{"compound": "CrHfO6V", "space_group": "P4_2nm", "method": "r²SCAN+U", "site-averaged Cr spin moment (incl. induced contributions) [Bohr magnetons]": 3}
{"compound": "CaCo(AsO4)(OH)", "space_group": "P212121", "method": "r²SCAN+U", "site-averaged Co spin moment (incl. induced contributions) [Bohr magnetons]": 3}
{"compound": "Co2RuTa", "space_group": "P4/mmm", "method": "r²SCAN", "remark": "With all its spins parallel, the crystal lies 63 meV per spin above this order in r2SCAN, which is far less than in the model. So its spins don't follow the model, and none of these values can be relied on", "site-averaged Co spin moment (incl. induced contributions) [Bohr magnetons]": 1.28}
{"compound": "Cs2MnS4Sn", "space_group": "Fddd", "method": "r²SCAN+rVV10", "site-averaged Mn spin moment (incl. induced contributions) [Bohr magnetons]": 5}
{"compound": "B2NiO6Pt", "space_group": "R-3", "method": "r²SCAN+U", "site-averaged Ni spin moment (incl. induced contributions) [Bohr magnetons]": 2}
{"compound": "NaO6OsPr2", "space_group": "P2_1/c", "method": "r²SCAN", "site-averaged Os spin moment (incl. induced contributions) [Bohr magnetons]": 3}
{"compound": "NiO8V3", "space_group": "C2", "method": "r²SCAN+U", "site-averaged Ni spin moment (incl. induced contributions) [Bohr magnetons]": 2}
{"compound": "Ag2ZrF7", "space_group": "C2/c", "method": "r²SCAN", "site-averaged Ag spin moment (incl. induced contributions) [Bohr magnetons]": 0.50}